DFT results

amorphous SiO2 with 4.1 OH/nm², reaction C4H12NOSi* + H* → C4H13NOSi at a full inhibitor layer of bis(dimethylamino)dimethylsilane (bound by SiMe2(NMe2)2 + H* → SiC4H12N* + C2H7N; 2.1 per nm²), 1.45 nm² supercell; transition-state theory on r²SCAN+rVV10 (remark: this method missed its lab check on layers' densities and losses; a lower path may exist; one patch of a glass that a learned potential made; the adsorbed product is no minimum; the loss may only thin the layer; the products lie above the transition state; the slab has a lower form); log10 of the site-normalized net reaction rate in s⁻¹ at 150 °C, with competing channels neglected: -8.9; log10 of the site-normalized net reaction rate in s⁻¹ at 250 °C, with competing channels neglected: -3.9; log10 of the site-normalized net reaction rate in s⁻¹ at 350 °C, with competing channels neglected: -0.7; log10 of the site-normalized net reaction rate in s⁻¹ at 450 °C, with competing channels neglected: 1.2
Mo(111) bearing an acac adlayer, 1.2 nm² cell, acac: acetylacetonate; rev-vdW-DF2; work function Φ at 3.3 nm⁻²: 3.30 eV; mean Bader partial charge summed over each adsorbate, at 3.3 adsorbates per square nanometer: -1.42 e; work function Φ at 4.2 nm⁻²: 3.13 eV; mean Bader partial charge summed over each adsorbate, at 4.2 adsorbates per square nanometer: -1.11 e
gaseous ZrCl2Br2, name: dibromodichlorozirconium; ωB97X-D3(BJ); distance from the zirconium centre to a ligand chlorine atom: 2.309 Å; distance from the zirconium centre to a ligand bromine atom: 2.455 Å; angle Br-Zr-Br: 109 °; minimum Br-Zr-Cl angle: 109 °; maximum Br-Zr-Cl angle: 110 °; angle Cl-Zr-Cl: 109 °
otherwise bare Si(001)-2×1 with one C atom in the nearest like top site that isn't bonded to the site, reaction SiH2Cl* → SiH2* + Cl* (decomposition of an adsorbed fragment; the group's Cl moves to a surface Si atom that is three or more bonds from its site, and its Si atom bonds to a surface Si atom that is two bonds from its site) at the two atoms of one dimer (Si-SiH2Cl and Si-Cl), 2.36 nm² surface cell; r²SCAN+rVV10 (remark: a state with two lone dangling bonds may have a lower, spin-polarized form); zero-point correction to ΔE_rxn: 0.00 eV
gaseous SH(NEtMe)⁺, doublet, cation of: (ethylmethylamido)hydridosulfur; ωB97X-D3(BJ); distance from the sulfur centre to a ligand hydrogen atom: 1.348 Å; S–N distance: 1.630 Å; angle between the S–H and S–N bonds: 97 °
bare Ru(0001) slab, reaction Hf(NO3)4 → HfN4O12* (with its ring open) at a full inhibitor layer of aniline (bound by aniline → C6H6N* + ½ H2; 1.9 per nm²), less one molecule per cell,, cell footprint 1.57 nm², gas pressure set to 10 Pa; transition-state theory on optB88-vdW//r²SCAN+rVV10 (remark: not checked against measurements; from a constrained structure, not a true saddle; other bonds change too; with estimated vibrations); log10 of the backward rate constant (s⁻¹) at 250 °C: -19.8
Sc-substituted wurtzite GaN (58.3% cation-site substitution), zero stress, one Sc28Ga20N48 special quasirandom structure (SQS); HSE (remark: not checked against measurements); stiffened longitudinal acoustic velocity along c: 6.50 km/s
gas-phase dissociation AlCl(SMe) → AlCl + SMe; PBE0-D3(BJ)//ωB97X-D3(BJ) (remark: not checked against measurements); bond cleavage energy at 0 K: 1.89 eV
tetragonal (P42/nmc) ZrO2 with Mg on 3.12% of the cation sites and Mo on 3.12% of the cation sites, stress-free, one quasi-random Zr30MgMoO64 cell; r²SCAN+rVV10 (remark: this method missed its lab check); mean static relative permittivity at constant strain: 44.1; minimum principal value of the static relative permittivity tensor at fixed strain: 19.6; middle principal static relative permittivity at fixed strain: 55.1; largest eigenvalue of the static dielectric tensor at fixed strain: 57.6
hydroxylated monoclinic HfO2(-111) with 2.3 terminal and 2.3 bridging OH per nm², after adsorption of 6.1 HF per nm², removal of one surface atom as HfF4(g), 1.31 nm² surface cell; rev-vdW-DF2//r²SCAN+rVV10 (remark: not checked against measurements; a rebuilt layer, which a real surface needn't reach; an upper bound); ΔE_removal at the most favorable site found, with any ligands drawn from the surface: 5.64 eV
isolated system of one neutral cesium atom and one neutral rhenium atom, lowest-energy state found, separate α and β spatial orbitals; scalar-relativistic r²SCAN; number of unpaired electrons (n_α − n_β) at r = 0.4 Å: 0.00; number of unpaired electrons (n_α − n_β) at r = 0.45 Å: 0.00; number of unpaired electrons (n_α − n_β) at r = 0.5 Å: 0.00; number of unpaired electrons (n_α − n_β) at r = 0.6 Å: 2; number of unpaired electrons (n_α − n_β) at r = 0.8 Å: 0.00; number of unpaired electrons (n_α − n_β) at r = 0.9 Å: 0.00
gas-phase CO⁺ formation via e⁻ + Cu(CO)3 → Cu(CO)2 + CO⁺ + 2e⁻; B2GP-PLYP-D3(BJ)//ωB97X-D3(BJ) (remark: not checked against measurements); minimum energy thermochemically required for the reaction at 0 K: 15.08 eV
otherwise clean (110)-oriented GaAs surface, reaction Ga(CH3)2* → GaCH3* + CH3* (decomposition of an adsorbed fragment; the group's CH3 moves to a surface Ga atom that is bonded to its site, and its Ga atom bonds to a surface As atom that is two bonds from its site) at two bonded surface atoms (Ga-CH3 and As-Ga(CH3)2), 1.35 nm² surface cell; ωB97M-V//r²SCAN+rVV10 (remark: r2SCAN+rVV10 missed its lab check on barriers; a lower path may exist); E_a: 0.85 eV; barrier for the reverse reaction: 0.44 eV
GaN (wurtzite), Zn content 8.33% and Sn content 8.33% of cation sites, zero stress, single Ga40Zn4Sn4N48 SQS, monodomain state; r²SCAN+rVV10; frozen-ion piezoelectric stress coefficient e33: -0.83 C/m2; e33, ionic part: 1.75 C/m2; clamped-ion C33: 441 GPa
the reaction Ir(MeCp)(cod)* + O* → Ir(cod)* + cyclo[C(CH3)(O)CHCHCHCH]* on Ir(211), cod: 1,5-cyclooctadiene; optB88-vdW//rev-vdW-DF2 (remark: the same calculation in rev-vdW-DF2 missed its lab check; the saddle is only one stage's, and another may be higher; a much lower path may exist; DFT didn't follow the whole path); activation barrier from reactants adsorbed at infinite separation: 2.68 eV
gaseous GaMe2(vinyl), name: dimethyl(vinyl)gallium; binary-encounter-Bethe (BEB) theory on Hartree-Fock orbitals with an ωB97M-V threshold (remark: not checked against measurements); maximum total ionisation cross section by electron impact: 13.9 Å²; peak position of the electron-impact ionization cross section: 73 eV